Within RPBE, W vacancy in WSi2 (I4/mmm) (remark: the same calculation in r2SCAN missed its lab check on diffusion in compounds; may not be converged with the cell's size) is found to have an activation enthalpy of diffusion perpendicular to c, ΔH<sub>f</sub> + ΔH<sub>m</sub>, at stoichiometry and 300 °C of 7.40 eV and a c-axis diffusion activation energy Q, E<sub>f</sub> + E<sub>m</sub>, stoichiometric composition at 300 °C of 8.80 eV.
Within HSE06-D3(BJ)//r²SCAN+rVV10, the reaction OH* + H2O2 → OOH* + H2O (surface group's replacement) on (-111) surface of monoclinic HfO<sub>2</sub>, hydroxylated with 2.3 terminal and 2.3 bridging OH per nm² (simulation cell of area 1.31 nm²) (remark: not checked against measurements; the barrier may be largely the molecule's release from another site; the reference surface relaxed to a lower form; the surface rearranged as it relaxed) is found to have a barrier height ΔE‡ referenced to the adsorbed reactant state of 0.34 eV, an E<sub>TS</sub> relative to the separated reactants of -1.18 eV, an activation barrier for the reverse reaction, starting from the adsorbed products of 0.02 eV and an overall kinetic barrier (largest E<sub>later</sub> − E<sub>earlier</sub> over all pairs of states, counting desorption) of 1.39 eV.
Within r²SCAN, substitutional Cl at the Ir site of the Σ5 (310)[001] symmetric tilt grain boundary in CsCl-type IrAl (one solute per 0.85 nm² of boundary area) (remark: not checked against measurements) is found to have a lowest segregation energy, referenced to a substitutional site in bulk IrAl (negative values favour segregation) of -2.03 eV.
Within r²SCAN with half a core hole, an O atom (of a hydroxyl; neighbours Zn at 1.98 Å (which has 4 O), In at 2.15 Å (5 O), In at 2.49 Å (6 O); H at 1.020 Å; 1.02 Å from the defect) at interstitial H (charge +1; as a hydroxyl; nearest metals Zn at 2.3 Å, Ga at 2.5 Å, In at 2.6 Å, Zn at 2.8 Å and In at 2.9 Å) in low-density a-InGaZnO<sub>4</sub> model with ρ = 5.53 g·cm⁻³ (spectral broadening 1 eV, measured ZnO peak used as the energy calibration standard) (remark: not checked against measurements; a learned potential made the glass) is found to have a X-ray absorption cross-section σ at O K-edge peak 1 of 3 of 0.67 Mb, an O K-edge XAS peak cross-section (peak 2 of 3) of 1.07 Mb and an O K-edge XANES peak cross-section (peak 3 of 3) of 1.32 Mb.
A Cl atom (bonded to Ta) of intact adsorbed TaCl5 on clean (0001) surface of ruthenium (surface coverage 0.99 nm⁻²) was studied in r²SCAN ΔSCF on r²SCAN+rVV10 geometries (remark: not checked against measurements), where its initial-state part of the Cl 2p3/2 shift (relative to Cl bonded to Ta in gaseous TaCl5, a mean over 5 such atoms, after adding the adsorbate-free surface's work function) equals -1.22 eV.
Within HSE06 on r²SCAN geometries, an O atom (bonded to 4 In; to 3 In without the defect; 1.98 Å from the defect) at interstitial H (charge -1; as a hydroxyl; nearest metals Ga at 2.4 Å, In at 2.5 Å, In at 2.7 Å, In at 2.9 Å and In at 3.0 Å) in In-Ga-O in the amorphous phase (In:Ga at. ratio 2:1) (remark: such values missed their lab check; a learned potential made the glass; the structure isn't a minimum in HSE06; it may ionize in a larger cell; metals trap two of the electrons, and in HSE06 such forms are almost never as stable as charge +1) is found to have a ¹⁷O quadrupole coupling C_Q (eQV_zz/h) of 3.58 MHz.
Within HSE, the zinc–cobalt complex (Zn<sub>Si</sub>–Co<sub>i</sub>) in diamond cubic silicon (charge 0, spin 1/2, about Cs symmetry, nucleus: Si with 3 Si at 2.33 to 2.35 Å, 1 Co at 2.59 Å and 1 Zn at 2.60 Å, 2.59 Å from the atom with the most spin) (remark: the ground state is unsure; may be spin-contaminated) is found to have an atomic spin population (Voronoi partitioning) of -0.245 electrons, a spin-up minus spin-down s occupation in the atom's PAW sphere of -0.009 electrons and a p-projected spin magnetization within the atom's PAW sphere of -0.103 electrons.
Within r²SCAN, an O atom (bonded to 2 Ga and 1 Zn; 3.34 Å from the defect) at an O vacancy with one H 2.5 Å away (charge -1; as H on metal; the missing O was bonded to 2 Ga and 2 Zn; the metals nearest to the vacant site are Zn at 1.6 Å, Ga at 2.1 Å, Ga at 2.2 Å, Zn at 2.4 Å and Ga at 3.6 Å) in Ga-Zn-O in the amorphous phase (Ga:Zn at. ratio 2:1) (remark: such values missed their lab check; a learned potential made the glass; metals trap two of the electrons) is found to have a ¹⁷O quadrupole coupling C_Q (eQV_zz/h) of 5.63 MHz and an EFG asymmetry parameter η of 0.13.